Relaxed structures from a DFT study of Au on Zn's site in ZnSe (F-43m)

They can include metastable forms and reference structures, such as a clean host or a free molecule. Learned potentials proposed many of the starting structures, and made any amorphous part.

A periodic cell (AuSe128Zn127, charge +1, net moment 2 μB), relaxed in HSE06:
256
Lattice="-11.4021 11.4021 11.4021 11.4021 -11.4021 11.4021 11.4021 11.4021 -11.4021" pbc="T T T"
Se 9.853 9.981 -9.854
Zn 11.405 8.545 -8.519
Zn 8.452 11.443 -8.453
Se 9.965 7.127 -7.116
Se 7.076 9.966 -7.077
Se 12.822 9.978 -7.112
Se 9.962 12.83 -7.099
Se 7.122 15.678 -7.122
Zn 5.703 5.704 -5.703
Zn 11.406 5.7 -5.695
Zn 8.543 8.552 -5.681
Zn 5.665 11.41 -5.665
Zn 11.397 11.403 -5.678
Zn 8.535 14.266 -5.676
Se 9.978 4.279 -4.275
Se 15.68 4.274 -4.274
Se 7.12 7.123 -4.266
Se 12.828 7.126 -4.271
Se 4.254 9.972 -4.255
Se 9.972 9.976 -4.265
Se 7.116 12.829 -4.263
Se 4.274 15.68 -4.274
Zn 11.403 2.851 -2.852
Zn 2.858 5.705 -2.858
Zn 2.851 17.101 -2.851
Zn 8.556 5.704 -2.848
Zn 14.254 5.698 -2.846
Zn 5.696 8.551 -2.843
Zn 11.403 8.551 -2.842
Zn 2.838 11.407 -2.838
Zn 8.545 11.403 -2.841
Zn 5.694 14.257 -2.841
Se 9.979 1.424 -1.426
Se 1.427 4.274 -1.427
Se 7.132 4.276 -1.422
Se 12.825 4.276 -1.426
Se 18.537 4.257 -1.424
Se 4.271 7.121 -1.42
Se 9.976 7.127 -1.422
Se 1.419 9.975 -1.419
Se 7.12 9.976 -1.42
Se 4.269 12.832 -1.419
Se 9.975 12.826 -1.422
Se 1.422 15.688 -1.422
Zn 11.401 -0.003 0
Zn 17.079 0.001 0.005
Zn 2.869 2.849 -0.043
Zn 8.559 2.85 0
Zn 14.243 2.85 0.001
Zn 19.933 2.849 0.044
Zn -0.001 5.705 0
Zn 5.698 5.695 -0.004
Zn 11.401 5.701 0
Zn 17.104 5.695 0.005
Zn 8.545 8.549 0
Zn 2.848 8.553 0.001
Zn -0.001 11.407 0
Zn 5.695 11.404 0.001
Zn 11.401 11.399 0
Zn 2.847 14.258 0.003
Zn -0.001 17.11 0
Au -0.001 22.599 0.001
Se 4.289 -1.424 1.422
Se 9.979 -1.427 1.43
Se 15.667 -1.426 1.429
Se 1.437 1.43 1.438
Se 7.134 1.424 1.427
Se 12.823 1.424 1.427
Se 18.5 1.428 1.44
Se -1.428 4.274 1.428
Se 4.265 4.257 1.425
Se 9.978 4.276 1.427
Se 15.67 4.276 1.423
Se 1.424 7.121 1.425
Se 7.118 7.119 1.426
Se 12.827 7.127 1.423
Se -1.42 9.975 1.42
Se 4.272 9.977 1.426
Se 9.972 9.975 1.423
Se 1.425 12.832 1.426
Se 7.12 12.831 1.425
Se -1.424 15.688 1.423
Se 4.271 15.688 1.427
Se 1.417 18.559 1.418
Zn 5.709 2.845 2.848
Zn 2.845 5.697 2.847
Zn 8.549 5.698 2.847
Zn 14.247 5.704 2.849
Zn 5.694 8.548 2.847
Zn 0 8.553 2.849
Zn 11.399 8.551 2.843
Zn -2.839 11.407 2.839
Zn 8.545 11.401 2.843
Zn 0.002 14.258 2.848
Zn 5.697 14.256 2.85
Zn 2.847 17.116 2.848
Zn 5.713 -2.857 2.859
Zn 11.402 -2.854 2.857
Zn 17.083 -2.85 2.859
Zn 2.87 -0.043 2.871
Zn 8.559 -0.001 2.857
Zn 14.243 0.001 2.857
Zn -0.045 2.849 2.871
Zn 11.4 2.851 2.853
Zn 17.077 2.864 2.867
Zn -2.86 5.705 2.859
Zn 2.849 11.404 2.851
Zn -2.852 17.1 2.852
Se 4.277 -4.273 4.278
Se 9.976 -4.283 4.284
Se 15.668 -4.279 4.282
Se 7.13 -1.426 4.28
Se 12.822 -1.426 4.282
Se 4.269 1.424 4.27
Se 9.977 1.429 4.281
Se 15.665 1.427 4.286
Se 1.423 4.257 4.267
Se 7.123 4.274 4.275
Se 12.825 4.279 4.276
Se -1.421 7.121 4.272
Se 4.271 7.118 4.272
Se 9.975 7.126 4.272
Se -4.256 9.972 4.256
Se 1.425 9.977 4.273
Se 7.122 9.976 4.272
Se -1.421 12.832 4.27
Se 4.277 12.83 4.278
Se 9.975 12.826 4.268
Se -4.275 15.68 4.275
Se 1.426 15.688 4.272
Zn 5.702 -5.703 5.703
Zn 2.857 -2.857 5.715
Zn 8.555 -2.854 5.708
Zn 14.245 -2.851 5.706
Zn 5.704 -0.007 5.705
Zn 11.4 0.002 5.707
Zn 2.847 2.845 5.71
Zn 8.552 2.854 5.705
Zn 14.242 2.855 5.708
Zn -5.704 5.704 5.704
Zn -0.006 5.695 5.7
Zn 5.698 5.699 5.7
Zn 11.397 5.7 5.695
Zn 2.845 8.548 5.695
Zn 8.543 8.545 5.688
Zn -2.844 8.551 5.697
Zn -5.666 11.411 5.666
Zn 0 11.404 5.696
Zn 5.697 11.395 5.698
Zn 8.553 14.247 5.693
Zn -2.842 14.257 5.695
Zn 2.848 14.256 5.699
Se 7.13 -4.284 7.131
Se 12.822 -4.281 7.131
Se 4.279 -1.426 7.131
Se 9.976 -1.425 7.13
Se 1.426 1.424 7.135
Se 7.123 1.428 7.125
Se 12.821 1.43 7.133
Se -1.423 4.276 7.134
Se 4.274 4.274 7.124
Se 9.975 4.286 7.131
Se -4.267 7.123 7.122
Se 1.425 7.119 7.119
Se 7.124 7.13 7.125
Se 12.837 7.127 7.117
Se -7.078 9.966 7.078
Se -1.421 9.976 7.121
Se 4.271 9.976 7.123
Se 9.98 9.978 7.113
Se -4.264 12.829 7.117
Se 1.424 12.831 7.122
Se 7.132 12.826 7.133
Se -7.123 15.678 7.123
Zn -0.001 8.549 8.547
Zn 5.687 8.545 8.544
Zn 11.398 8.545 8.52
Zn -5.683 8.552 8.544
Zn -8.454 11.443 8.454
Zn -2.842 11.403 8.546
Zn 2.842 11.401 8.547
Zn 8.531 11.359 8.532
Zn -5.677 14.266 8.536
Zn 8.555 -5.705 8.556
Zn 5.706 -2.854 8.556
Zn 11.4 -2.849 8.554
Zn 2.855 -0.001 8.56
Zn 8.551 0.002 8.553
Zn -0.001 2.85 8.561
Zn 5.703 2.854 8.553
Zn 11.399 2.856 8.555
Zn -2.849 5.704 8.557
Zn 2.846 5.698 8.55
Zn 8.554 5.714 8.555
Zn 5.692 14.247 8.555
Se -9.855 9.981 9.854
Se 4.282 -4.283 9.977
Se 9.977 -4.281 9.978
Se 1.429 -1.427 9.98
Se 7.129 -1.425 9.977
Se 4.28 1.429 9.978
Se 9.975 1.43 9.977
Se -4.276 4.279 9.979
Se 1.425 4.276 9.979
Se 7.13 4.286 9.976
Se -7.117 7.127 9.967
Se -1.423 7.127 9.977
Se 4.27 7.126 9.976
Se 9.984 7.157 9.985
Se -4.267 9.976 9.974
Se 1.422 9.975 9.973
Se 7.112 9.978 9.982
Se -7.1 12.83 9.963
Se 4.267 12.826 9.976
Se 9.964 12.832 9.965
Zn 2.855 -2.854 11.403
Zn 8.553 -2.849 11.402
Zn 5.706 0.002 11.402
Zn -2.853 2.851 11.404
Zn 2.851 2.851 11.401
Zn 8.553 2.856 11.4
Zn -5.696 5.7 11.407
Zn -0.001 5.701 11.403
Zn 5.694 5.7 11.398
Zn -8.521 8.545 11.406
Zn 8.519 8.545 11.399
Zn -2.844 8.551 11.405
Zn 2.842 8.551 11.401
Zn -5.679 11.403 11.398
Se 7.13 -4.281 12.823
Se 4.281 -1.426 12.823
Se 1.426 1.424 12.825
Se 7.132 1.43 12.822
Se -1.427 4.276 12.826
Se 4.275 4.279 12.826
Se -4.272 7.126 12.829
Se 1.421 7.127 12.828
Se 7.115 7.127 12.839
Zn 5.705 -2.851 14.246
Zn 2.856 0.001 14.244
Zn 0 2.85 14.244
Zn 5.707 2.855 14.244
Zn 2.847 5.704 14.248
Zn -2.847 5.698 14.255
Se 4.28 -4.279 15.669
Se 1.428 -1.426 15.669
Se 4.285 1.427 15.666
Se -4.276 4.274 15.681
Se 1.422 4.276 15.671
Zn 2.858 -2.85 17.084
Zn 0.004 0.001 17.081
Zn 2.866 2.863 17.079
Zn 0.004 5.695 17.106
Se 1.439 1.428 18.502
Se -1.425 4.257 18.539
Zn 0.043 2.848 19.935

A periodic cell (AuSe128Zn127, net moment 1 μB), relaxed in HSE06:
256
Lattice="-11.4021 11.4021 11.4021 11.4021 -11.4021 11.4021 11.4021 11.4021 -11.4021" pbc="T T T"
Zn 5.699 5.7 -5.701
Zn 8.551 8.551 -5.716
Se 4.278 4.278 -4.27
Se 15.67 4.282 -4.28
Se 7.129 7.13 -4.284
Se 12.825 7.136 -4.295
Se 9.98 9.98 -4.298
Se 7.136 12.825 -4.295
Se 4.282 15.67 -4.28
Zn 5.717 2.857 -2.854
Zn 11.402 2.855 -2.852
Zn 2.857 5.717 -2.854
Zn 8.559 5.709 -2.858
Zn 14.244 5.712 -2.86
Zn 5.709 8.559 -2.858
Zn 11.402 8.558 -2.865
Zn 2.855 11.402 -2.852
Zn 8.558 11.402 -2.865
Zn 5.712 14.244 -2.86
Zn 17.09 2.858 -2.85
Zn 2.858 17.09 -2.85
Se 4.3 1.435 -1.425
Se 9.98 1.43 -1.425
Se 15.668 1.43 -1.425
Se 1.435 4.3 -1.425
Se 7.138 4.287 -1.428
Se 12.824 4.286 -1.429
Se 4.287 7.139 -1.428
Se 9.982 7.136 -1.432
Se 1.429 9.98 -1.424
Se 7.136 9.982 -1.432
Se 4.286 12.824 -1.429
Se 1.43 15.668 -1.425
Zn 5.715 0 -0.001
Zn 11.402 0 -0.001
Zn 17.089 0 -0.001
Zn 2.923 2.923 -0.023
Zn 8.558 2.859 0
Zn 14.246 2.859 -0.002
Zn 0 5.716 -0.001
Zn 5.733 5.733 -0.006
Zn 11.402 5.712 -0.001
Zn 2.859 8.558 0
Zn 8.565 8.565 -0.003
Zn 0 11.402 -0.001
Zn 5.711 11.402 -0.001
Zn 2.859 14.246 -0.002
Zn 0 17.089 -0.001
Se 7.136 1.43 1.424
Se 12.825 1.43 1.423
Se 18.505 1.435 1.424
Se 1.519 1.519 1.396
Se 4.321 4.321 1.431
Se 9.98 4.286 1.428
Se 15.666 4.287 1.427
Se 1.43 7.136 1.424
Se 7.147 7.147 1.431
Se 12.822 7.136 1.431
Se 4.286 9.98 1.428
Se 9.983 9.983 1.433
Se 1.429 12.825 1.423
Se 7.136 12.822 1.431
Se 4.287 15.666 1.427
Se 1.435 18.505 1.424
Zn 2.861 0.009 2.812
Zn 8.557 0 2.847
Zn 14.247 0 2.847
Zn 19.943 -0.009 2.812
Zn 0.009 2.861 2.812
Zn 5.714 2.858 2.849
Zn 2.858 5.714 2.849
Zn 0 8.557 2.847
Zn 0 14.247 2.847
Zn -0.009 19.943 2.812
Zn 11.402 2.855 2.851
Zn 17.087 2.857 2.853
Zn 8.56 5.712 2.859
Zn 14.245 5.709 2.857
Zn 5.712 8.56 2.859
Zn 11.403 8.558 2.864
Zn 2.855 11.402 2.851
Zn 8.558 11.403 2.864
Zn 5.709 14.245 2.857
Zn 2.857 17.088 2.853
Se 1.419 -1.419 4.227
Se -1.419 1.419 4.227
Se 9.979 -4.278 4.28
Se 7.134 -1.424 4.274
Se 12.825 -1.425 4.274
Se 18.523 -1.429 4.262
Se 4.281 1.429 4.261
Se 9.98 1.426 4.274
Se 15.67 1.424 4.274
Se 1.429 4.281 4.261
Se 7.135 4.282 4.279
Se 12.825 4.279 4.281
Se -1.424 7.134 4.274
Se 4.282 7.135 4.279
Se 9.979 7.136 4.294
Se -4.279 9.979 4.28
Se 1.425 9.98 4.274
Se 7.136 9.98 4.294
Se -1.425 12.825 4.274
Se 4.279 12.825 4.281
Se 1.424 15.67 4.274
Se -1.429 18.523 4.262
Zn 5.7 -5.699 5.7
Zn 11.401 -5.702 5.71
Zn 2.84 -2.84 5.67
Zn 8.555 -2.849 5.702
Zn 14.251 -2.847 5.699
Zn 0 0 5.667
Zn 5.7 0.001 5.691
Zn 11.402 0 5.7
Zn 17.104 -0.001 5.691
Zn -2.84 2.84 5.67
Zn 8.553 2.848 5.699
Zn 14.25 2.849 5.702
Zn 2.851 2.851 5.686
Zn -5.699 5.7 5.7
Zn 0.001 5.7 5.691
Zn 5.703 5.703 5.701
Zn 11.403 5.702 5.71
Zn -2.849 8.555 5.702
Zn 2.848 8.553 5.699
Zn 8.562 8.562 5.731
Zn -5.702 11.401 5.71
Zn 0 11.402 5.7
Zn 5.702 11.403 5.71
Zn 2.849 14.25 5.702
Zn -2.848 14.251 5.699
Zn -0.001 17.104 5.691
Se 9.973 -7.121 7.139
Se 7.121 -4.267 7.122
Se 12.826 -4.268 7.127
Se 4.266 -1.423 7.107
Se 9.977 -1.422 7.127
Se 15.681 -1.423 7.121
Se 1.422 1.422 7.104
Se 7.123 1.423 7.12
Se 12.828 1.423 7.127
Se -1.423 4.266 7.107
Se 4.273 4.273 7.118
Se 9.978 4.268 7.127
Se -4.268 7.121 7.122
Se 1.423 7.124 7.12
Se 7.124 7.124 7.132
Se 12.831 7.121 7.139
Se -7.121 9.973 7.139
Se -1.423 9.977 7.127
Se 4.268 9.978 7.127
Se -4.268 12.827 7.127
Se 1.423 12.828 7.127
Se 7.121 12.831 7.139
Se -1.423 15.681 7.121
Se 9.983 9.984 7.174
Zn 5.69 -2.842 8.542
Zn 2.844 0.001 8.537
Zn 0.001 2.844 8.537
Zn 5.693 2.843 8.544
Zn -2.842 5.69 8.542
Zn 2.843 5.693 8.544
Zn 8.545 5.686 8.548
Zn 5.685 8.545 8.548
Zn 11.393 -8.541 8.589
Zn 8.544 -5.688 8.552
Zn 11.402 -2.845 8.554
Zn 8.547 0 8.55
Zn 11.402 2.845 8.554
Zn -5.688 8.544 8.552
Zn 0 8.547 8.55
Zn 11.411 8.541 8.589
Zn -8.541 11.393 8.589
Zn -2.845 11.403 8.554
Zn 2.845 11.402 8.554
Zn 8.541 11.411 8.589
Se 9.882 -9.882 10.004
Se 7.081 -7.081 9.97
Se 4.255 -4.255 9.97
Se 9.972 -4.266 9.977
Se 1.419 -1.419 9.968
Se 7.116 -1.422 9.973
Se -1.419 1.419 9.968
Se 4.266 1.42 9.97
Se 9.973 1.423 9.978
Se -4.255 4.255 9.97
Se 1.42 4.266 9.97
Se 7.116 4.264 9.974
Se -7.081 7.081 9.97
Se -1.422 7.116 9.973
Se 4.264 7.116 9.974
Se 9.967 7.103 9.977
Se -9.882 9.882 10.004
Se -4.266 9.972 9.977
Se 1.422 9.973 9.978
Se 7.102 9.967 9.977
Zn 8.479 -8.479 11.424
Zn 5.669 -5.669 11.407
Zn 2.837 -2.837 11.404
Zn 8.543 -2.844 11.401
Zn 0 0 11.402
Zn 5.691 0 11.402
Zn -2.837 2.837 11.404
Zn 2.837 2.837 11.399
Zn 8.543 2.844 11.403
Zn -5.669 5.669 11.407
Zn 0 5.691 11.402
Zn 5.669 5.669 11.396
Zn -8.479 8.479 11.425
Zn -2.844 8.543 11.401
Zn 2.844 8.543 11.403
Zn 8.479 8.48 11.379
Se 9.967 -7.102 12.826
Se 7.116 -4.264 12.829
Se 4.266 -1.42 12.833
Se 9.973 -1.422 12.825
Se 1.419 1.419 12.835
Se 7.116 1.422 12.83
Se -1.42 4.266 12.833
Se 4.255 4.255 12.834
Se 9.972 4.266 12.826
Se -4.264 7.116 12.829
Se 1.422 7.116 12.83
Se 7.081 7.081 12.833
Se 9.883 9.883 12.799
Se -7.102 9.967 12.826
Se -1.422 9.973 12.825
Se 4.266 9.972 12.826
Zn 8.545 -5.685 14.255
Zn 5.693 -2.843 14.259
Zn 2.844 0 14.267
Zn 8.547 0 14.253
Zn -0.001 2.844 14.266
Zn 5.69 2.842 14.261
Zn -2.843 5.693 14.259
Zn 2.842 5.69 14.261
Zn 8.544 5.688 14.251
Zn -5.685 8.545 14.255
Zn 0 8.547 14.253
Zn 5.688 8.544 14.251
Se 7.124 -7.124 15.671
Se 4.273 -4.273 15.685
Se 1.422 -1.422 15.699
Se -1.422 1.422 15.699
Se 4.266 1.423 15.696
Se -4.273 4.273 15.685
Se 1.423 4.266 15.696
Se 7.121 4.268 15.681
Se -7.124 7.124 15.671
Se 4.268 7.121 15.681
Zn 2.851 -2.851 17.117
Zn 0 0 17.136
Zn 2.84 2.84 17.133
Zn -2.851 2.851 17.117
Se 1.419 1.419 18.576
Au 0 0 22.801

A periodic cell (AuSe128Zn127, charge -1), relaxed in HSE06:
256
Lattice="-11.4021 11.4021 11.4021 11.4021 -11.4021 11.4021 11.4021 11.4021 -11.4021" pbc="T T T"
Se 9.91 9.91 -9.91
Zn 11.374 8.55 -8.549
Zn 8.549 11.374 -8.549
Se 9.971 7.103 -7.103
Se 7.102 9.972 -7.103
Zn 5.696 5.696 -5.696
Zn 11.399 5.691 -5.691
Zn 8.546 8.546 -5.703
Zn 5.691 11.399 -5.691
Se 4.272 4.273 -4.273
Se 9.976 4.266 -4.266
Se 15.671 4.28 -4.28
Se 7.121 7.122 -4.27
Se 12.827 7.127 -4.277
Se 4.266 9.976 -4.266
Se 9.976 9.977 -4.281
Se 7.126 12.827 -4.277
Se 4.28 15.672 -4.28
Zn 17.105 2.856 -2.856
Zn 14.25 5.704 -2.853
Zn 11.4 8.553 -2.857
Zn 8.553 11.4 -2.857
Zn 5.704 14.25 -2.853
Zn 2.856 17.105 -2.856
Zn 5.69 2.842 -2.842
Zn 11.402 2.844 -2.845
Zn 2.841 5.69 -2.842
Zn 8.549 5.698 -2.848
Zn 5.697 8.549 -2.848
Zn 2.844 11.403 -2.844
Se 4.267 1.426 -1.426
Se 9.973 1.422 -1.422
Se 15.683 1.425 -1.425
Se 1.425 4.268 -1.426
Se 7.125 4.275 -1.425
Se 12.828 4.275 -1.424
Se 4.275 7.125 -1.425
Se 9.978 7.127 -1.426
Se 1.422 9.974 -1.422
Se 7.127 9.978 -1.426
Se 4.275 12.828 -1.424
Se 1.425 15.683 -1.425
Au -0.001 0 0
Zn 5.681 0 0
Zn 11.402 0 0
Zn 17.122 0 0
Zn 8.544 2.849 0.002
Zn 14.259 2.849 -0.002
Zn 2.852 2.853 0.028
Zn 0 5.682 0
Zn 5.711 5.711 0.003
Zn 11.402 5.701 0
Zn 2.848 8.545 0.002
Zn 8.557 8.558 -0.001
Zn 0 11.402 0
Zn 5.701 11.402 0
Zn 2.848 14.259 -0.002
Zn 0 17.122 0
Se 4.268 -1.426 1.426
Se 9.973 -1.422 1.422
Se 15.683 -1.425 1.425
Se 7.12 1.425 1.425
Se 12.83 1.422 1.422
Se 18.536 1.426 1.426
Se -1.426 4.268 1.426
Se 4.299 4.3 1.431
Se 9.975 4.275 1.424
Se 15.678 4.275 1.425
Se 1.425 7.121 1.425
Se 7.136 7.136 1.426
Se 12.826 7.127 1.426
Se -1.423 9.974 1.423
Se 4.275 9.976 1.424
Se 9.979 9.98 1.428
Se 1.422 12.83 1.422
Se 7.127 12.826 1.426
Se -1.426 15.683 1.425
Se 4.275 15.679 1.425
Se 1.426 18.536 1.426
Se 1.492 1.492 1.492
Zn 5.69 -2.842 2.842
Zn 11.402 -2.845 2.845
Zn 8.544 0.002 2.849
Zn 14.259 -0.002 2.849
Zn 11.401 2.844 2.845
Zn 17.113 2.842 2.842
Zn -2.842 5.691 2.842
Zn 14.254 5.698 2.848
Zn 0.002 8.545 2.849
Zn -2.845 11.403 2.845
Zn 2.844 11.401 2.845
Zn -0.003 14.259 2.849
Zn 5.698 14.255 2.848
Zn 2.842 17.114 2.842
Zn 17.104 -2.856 2.856
Zn 2.852 0.028 2.853
Zn 0.028 2.853 2.853
Zn 5.699 2.856 2.856
Zn 2.856 5.699 2.856
Zn 8.554 5.704 2.853
Zn 5.704 8.554 2.853
Zn 11.404 8.553 2.857
Zn 8.553 11.404 2.857
Zn -2.856 17.105 2.856
Se 4.273 -4.273 4.273
Se 9.976 -4.266 4.266
Se 15.672 -4.28 4.28
Se 1.426 -1.426 4.268
Se 7.125 -1.425 4.275
Se 12.828 -1.424 4.275
Se -1.426 1.426 4.268
Se 4.299 1.431 4.3
Se 9.975 1.424 4.275
Se 15.678 1.425 4.275
Se -4.273 4.273 4.273
Se 1.43 4.3 4.3
Se 7.132 4.28 4.28
Se 12.828 4.266 4.266
Se -1.425 7.125 4.275
Se 4.28 7.132 4.28
Se 9.977 7.127 4.277
Se -4.266 9.976 4.266
Se 1.424 9.976 4.275
Se 7.126 9.977 4.277
Se -1.424 12.829 4.275
Se 4.266 12.828 4.266
Se -4.281 15.672 4.28
Se 1.425 15.679 4.275
Zn 5.696 -5.696 5.696
Zn 11.399 -5.691 5.691
Zn 14.25 -2.853 5.704
Zn 2.842 -2.842 5.691
Zn 8.549 -2.848 5.698
Zn 0 0 5.682
Zn 5.711 0.003 5.711
Zn 11.402 0 5.701
Zn -2.842 2.842 5.691
Zn 14.254 2.848 5.698
Zn 2.856 2.856 5.699
Zn 8.554 2.853 5.704
Zn -5.696 5.696 5.696
Zn 0.003 5.711 5.711
Zn 5.706 5.706 5.706
Zn 11.405 5.691 5.691
Zn -2.848 8.549 5.698
Zn 2.852 8.554 5.704
Zn 8.56 8.56 5.712
Zn -5.691 11.399 5.691
Zn 0 11.402 5.701
Zn 5.691 11.405 5.691
Zn -2.853 14.25 5.704
Zn 2.848 14.255 5.698
Se 9.971 -7.103 7.103
Se 7.121 -4.27 7.122
Se 12.827 -4.277 7.127
Se 4.275 -1.425 7.125
Se 9.978 -1.426 7.127
Se 1.425 1.425 7.121
Se 7.136 1.426 7.136
Se 12.826 1.426 7.127
Se -1.425 4.275 7.125
Se 4.28 4.28 7.132
Se 9.977 4.277 7.127
Se -4.27 7.122 7.122
Se 1.426 7.136 7.136
Se 7.129 7.129 7.129
Se 12.832 7.102 7.102
Se -7.103 9.972 7.102
Se -1.427 9.978 7.127
Se 4.276 9.977 7.127
Se 9.976 9.976 7.134
Se -4.277 12.827 7.127
Se 1.426 12.826 7.127
Se 7.102 12.833 7.103
Zn 11.374 -8.549 8.549
Zn 8.546 -5.703 8.546
Zn 5.697 -2.848 8.549
Zn 2.848 0.002 8.545
Zn 0.002 2.849 8.545
Zn -2.848 5.698 8.55
Zn -5.703 8.546 8.546
Zn 11.43 8.549 8.549
Zn -8.55 11.374 8.549
Zn 8.549 11.43 8.549
Zn 11.4 -2.857 8.553
Zn 8.557 -0.001 8.558
Zn 5.704 2.853 8.554
Zn 11.404 2.857 8.553
Zn 2.852 5.704 8.554
Zn 8.56 5.711 8.56
Zn -0.001 8.558 8.558
Zn 5.711 8.56 8.56
Zn -2.858 11.4 8.553
Zn 2.857 11.404 8.553
Se 9.91 -9.91 9.91
Se -9.91 9.91 9.91
Se 7.102 -7.103 9.972
Se 4.266 -4.266 9.976
Se 9.976 -4.281 9.977
Se 1.422 -1.422 9.974
Se 7.127 -1.426 9.978
Se -1.423 1.422 9.974
Se 4.275 1.424 9.976
Se 9.979 1.428 9.98
Se -4.266 4.266 9.976
Se 1.424 4.275 9.976
Se 7.127 4.277 9.977
Se -7.103 7.102 9.972
Se -1.427 7.127 9.978
Se 4.276 7.127 9.977
Se 9.976 7.134 9.976
Se -4.282 9.977 9.977
Se 1.428 9.98 9.98
Se 7.134 9.976 9.976
Zn 8.549 -8.549 11.374
Zn 5.691 -5.691 11.399
Zn 8.553 -2.857 11.4
Zn 2.844 -2.845 11.403
Zn 0 0 11.402
Zn 5.701 0 11.402
Zn -2.845 2.844 11.403
Zn 2.844 2.845 11.402
Zn 8.553 2.857 11.404
Zn -5.691 5.691 11.399
Zn 0 5.701 11.402
Zn 5.691 5.691 11.405
Zn -8.55 8.549 11.374
Zn 8.549 8.55 11.43
Zn -2.858 8.553 11.4
Zn 2.857 8.553 11.404
Se 7.126 -4.277 12.827
Se 4.275 -1.424 12.829
Se 1.422 1.422 12.83
Se 7.127 1.426 12.826
Se -1.424 4.275 12.829
Se 4.266 4.266 12.828
Se -4.277 7.127 12.827
Se 1.426 7.127 12.826
Se 7.102 7.103 12.833
Zn 5.704 -2.853 14.25
Zn 2.849 -0.002 14.259
Zn -0.003 2.849 14.259
Zn 5.698 2.848 14.255
Zn -2.853 5.704 14.25
Zn 2.848 5.698 14.255
Se 4.28 -4.28 15.672
Se 1.425 -1.425 15.683
Se -1.426 1.425 15.683
Se 4.275 1.425 15.679
Se -4.281 4.28 15.672
Se 1.425 4.275 15.679
Zn 2.856 -2.856 17.105
Zn 0 0 17.122
Zn 2.841 2.842 17.114
Zn -2.856 2.856 17.105
Se 1.425 1.426 18.536
